DFT results

Within r2SCAN+rVV10 shifted to the HSE06 gap, K2CaYbSb2 (P-4m2, #115) is found to have a refractive index at long wavelengths of 2.33, an electronic permittivity of 5.43, a refractive index at 589 nm of 2.58, a birefringence at long wavelengths of 0.089, a birefringence at 589 nm of 0.152 and an onset of direct absorption at 1 per μm of 1.90 eV.